Calculated properties

| Crystal | Symmetry | Case | Method | Remark | Result |
|---|---|---|---|---|---|
| orthorhombic ZrGe2O6 | C222 | - | DFT (r2SCAN) | doubtful | hole eff. mass (directional harmonic avg.) 3.450 m₀ |
| tetragonal Zn4SSe2Te | I-4 | - | DFT (PBE) | - | hole eff. mass (directional harmonic avg.) 0.232 m₀; Hill shear modulus 26.81 GPa; E_Hill 69.27 GPa; elastic stiffness constant C11 78.41 GPa; elastic stiffness constant C12 43.99 GPa |
| GeSiP2 | P3m1 | - | PBE+D3(BJ) | - | hole eff. mass (directional harmonic avg.) 0.482 m₀ |
| trigonal PbAg2AsI | P3m1 | - | AM05 | - | hole eff. mass (directional harmonic avg.) 0.249 m₀ |
| trigonal Al3As2Sb | P3m1 | -0.5% (0001) biaxial strain | r²SCAN+D3(BJ) | - | hole eff. mass (directional harmonic avg.) 0.302 m₀; energy relative to the unstrained structure 0.639 meV atom⁻¹; direction-averaged in-plane stress σip (positive for tension) -0.805 GPa |
| cubic PbMg4SiO8 | F-43m | +2% (111) biaxial strain | DFT (PBEsol) | doubtful | hole eff. mass (directional harmonic avg.) 2.176 m₀ |
| monoclinic SnGe2Si3N8 | C2 | -1% (001) biaxial strain | WC | doubtful | hole eff. mass (directional harmonic avg.) 1.276 m₀ |
| NaBiS2 | I41/amd | +3% biaxial strain in the (001) plane, other dimensions held | rVV10 | - | hole eff. mass (directional harmonic avg.) 0.202 m₀ |